Computed values

With HISS, we obtain for a nanosheet of W2TaS4Se2 (space group Cm, #8) (thickness 1 layer) a density of states within about 0.2 eV of the Fermi level of 0.232 states/eV per atom.